DFT results

Formula, System, Method, Remark, Result
amorphous-phase InGaZnO4, "O atom (bonded to 1 In, 1 Ga and 2 Zn; 3.00 Å from the defect) at an O vacancy holding one H (charge +1; as H on metal; the missing O was bonded to 1 In, 1 Ga and 1 Zn; nearest metals Ga at 2.0 Å, In at 2.3 Å, Zn at 2.5 Å, Ga at 2.8 Å and Ga at 3.2 Å)", HSE06 on r²SCAN geometries, such values missed their lab check; a learned potential made the glass, ¹⁷O quadrupole coupling constant (C_Q) -3.19 MHz
a-SiO2 (4.1 OH/nm²), "reaction [CHO2]* + Mo(CO)6 → [CHO2]Mo(CO)5* + CO at a full inhibitor layer of HCOOH (bound by HCOOH + OH* → CHO2* + H2O; 4.1 per nm²), in-plane cell area 1.45 nm², pressure of the gas 10 Pa", transition-state theory on rev-vdW-DF2//r²SCAN+rVV10, "not checked against measurements; from a constrained structure, not a true saddle; one patch of a glass that a learned potential made; the slab has a lower form; with estimated vibrations", "Ea(from adsorbed state, 250 °C) in the Arrhenius rate law 1.36 eV; log10[k(250 °C)/s⁻¹] for the adsorbed precursor state reacting -0.3; log10 of the reverse rate constant in s⁻¹ at 250 °C 7.5; log10 of the reaction probability at 250 °C -13.6"